DFT results

Formula; Case; Theory; Remark; Result
amorphous HfO2 with 6.7 OH per nm²; "tetrakis(ethylmethylamido)hafnium adsorbed on a full inhibitor layer of ethanol (bound by EtOH + OH* → C2H5O* + H2O; 5.9 per nm²), less one molecule per cell,, 1.19 nm² cell"; transition-state theory on HSE06-D3(BJ)//r²SCAN+rVV10; "not checked against measurements; crowded by its periodic images; one patch of a glass that a learned potential made; with estimated vibrations"; "Arrhenius parameter Ea of molecular desorption at 250 °C 0.96 eV; lg(k_des/s⁻¹), molecular desorption, T = 150 °C 9.0; lg(k_des/s⁻¹), molecular desorption, T = 250 °C 11.2; lg(k_des/s⁻¹), molecular desorption, T = 350 °C 12.6"
TiN(111) + 1 ML O (next-layer N sites) + 1/3 ML H (on O); "bis(ethylcyclopentadienyl)ruthenium adsorbed on a full inhibitor layer of 3-hexyne (bound by hexyne + H* → C6H11*; 3.1 per nm²), less one molecule per cell,, 1.62 nm² slab cell, gas phase at 10 Pa"; transition-state theory on rev-vdW-DF2//r²SCAN+rVV10; "not checked against measurements; with estimated vibrations"; base-10 logarithm of the equilibrium fractional coverage of the intact adsorbate at 250 °C, without reactions -10.4